Calculated properties

Formula & Method & Remark & Result \\
\hline
gas-phase ligand exchange SiH2I2 + Al(N(CH3)2)3 → SiH2IN(CH3)2 + Al(N(CH3)2)2I & r2SCAN-D4//ωB97X-D3(BJ) & not checked against measurements & activation enthalpy at 298 K relative to the separated reactants on the singlet surface 1.1 kJ/mol \\
OsO4 + CH3OH → OsO3(CH3O)(OH) (addition, gas phase) & PBE0-D3(BJ)//ωB97X-D3(BJ) & not checked against measurements & activation enthalpy at 298 K relative to the separated reactants on the singlet surface 90.8 kJ/mol \\
gas-phase reaction RuI3 + NH3 → RuI2(NH2) + HI & CCSD(T)//PBE0-D3(BJ) & not checked against measurements; the saddle lies below the separated products; the program warned about an electronic state; the products need a change of spin; the barrier from the reactants' complex may be much higher & one-step enthalpic barrier at 298 K, measured from the isolated reactants 79.9 kJ/mol \\
protolytic elimination of HCl from SiCl3NH2 + NH3 to form SiCl2(NH2)2 in the gas phase & r2SCAN-D4//ωB97X-D3(BJ) & the same calculation in ωB97M-V missed its lab check on activation energies & activation enthalpy at 298 K relative to the separated reactants on the singlet surface 24.4 kJ/mol \\
protolytic elimination of HI from MoI4 + HCOOH to form Mo(HCOO)I3 in the gas phase & ωB97M-V//ωB97X-D3(BJ) & this method missed its lab check on activation energies & Δ‡H at 298 K (triplet PES, referenced to separated reactants) 29.1 kJ/mol \\
gas-phase protolysis TaH3Cp2 + CH3CH2OH → TaH2(CH3CH2O)Cp2 + H2 & r2SCAN-D4//ωB97X-D3(BJ) & the same calculation in ωB97M-V missed its lab check on activation energies & activation enthalpy at 298 K relative to the separated reactants on the singlet surface 106.5 kJ/mol \\
gas-phase ligand exchange between SiHCl(CH3)2 and BH3 to form SiH2ClCH3 and BH2CH3 & r2SCAN-D4//ωB97X-D3(BJ) & not checked against measurements & activation enthalpy at 298 K relative to the separated reactants on the singlet surface 34.2 kJ/mol \\
gas-phase reaction VOCl3 + (CH3)3CNH2 → VO((CH3)3CNH)Cl2 + HCl & PW6B95-D3(BJ)//ωB97X-D3(BJ) & the same calculation in ωB97M-V missed its lab check on activation energies & activation enthalpy at 298 K relative to the separated reactants on the singlet surface 42.9 kJ/mol \\